crystal & space group & case & theory & surface formation energy [J m⁻²] \\
\hline
DyVO4 & I41/a & (213) surface & r²SCAN & 1.11 \\
thallium(I) orthovanadate (Tl3VO4) & No. 44 & (121) facet & r²SCAN+rVV10 & 0.42 \\